Ba3FeSb2O6 (space group C2/m, no. 12)
functional: r²SCAN+U
volume: 17.4 Å3/atom